ordered Hg0.5Zn0.5Te (#115) (-1.5% uniaxial strain along [110]) was studied in PET-OMat-S+D3(BJ) (machine-learned potential), where its frequency of the lowest Γ-point optical mode (negative values denote imaginary frequencies) equals 27.05 1/cm.
Within DFT (PBEsol), tetragonal rutile SnO2 (+2.4% shear strain between [001] and [100]) is found to have a frequency of the lowest Γ-point optical mode (negative values denote imaginary frequencies) of 102.2 1/cm.